Formula	Functional	Zero-point energy change on adsorption [eV]	Net Bader charge on the adsorbate [e]	Work function change on adsorption (one adsorbate per 1.01 nm²) [eV]	Highest harmonic wavenumber of the adsorbate [cm-1]
SiBr3I adsorbed on Si-terminated Mo5Si3(110)	rev-vdW-DF2	0.01	-0.12	-0.44	448